According to PBE0@PBE, a freestanding sheet of GeSb2SeTe3 (+2.4% uniaxial strain in its plane, at right angles to a shortest lattice vector) has a calculated band-gap energy of 1.41 eV.

At the PBE level, rhombohedral Pt2Ti2GeSi in R3m (-0.8% biaxial strain in the (0001) plane) shows a calculated lowest direct band-gap energy E_dir of 1.215 eV.

Experiment gives SnSb2Te4 (R-3m) a formation enthalpy of -140.4 kJ/mol (298 K, EMF). At the PBEsol level, tetragonal SnSb2Te4 in I-4m2 shows a ΔEf of -0.07 eV per atom.

At the LDA level, ScB3N4 in Imm2 (on the lattice of AlB3N4) shows a calculated band-gap energy of 0.00 eV.